Within r2SCAN+rVV10 with HSE06 band edges, a Zr3Al3C5(0001) contact to AgAlS2(101) (remark: this method failed a lab check: a barrier's change between two metals on one substrate) is found to have a Schottky barrier to the conduction band of 1.09 eV and a Schottky barrier to the valence band of 2.10 eV. Within r2SCAN with HSE06 band edges, ScNi deposited on Si(001) (remark: this method failed its lab check) is found to have a Schottky barrier to the conduction band of 0.29 eV and a Schottky barrier to the valence band of 0.83 eV. Within HSE06 + SOC, In0.9375Ga0.0625As0.5625Sb0.4375/GaSb grown on In0.3125Ga0.6875Sb(001) is found to have a barrier height for electrons going from In0.9375Ga0.0625As0.5625Sb0.4375 to GaSb of 0.537 eV, a barrier height for holes going from In0.9375Ga0.0625As0.5625Sb0.4375 to GaSb of -0.304 eV, a computed bandgap of In0.9375Ga0.0625As0.5625Sb0.4375 of 0.063 eV and a computed bandgap of GaSb of 0.296 eV. Pm-3m NdZn(110) on P-3m1 AgScSe2(10-12) was studied in r2SCAN+rVV10 (remark: this method failed a lab check: work of separation), where its ideal work of separation equals 1.77 J m-2.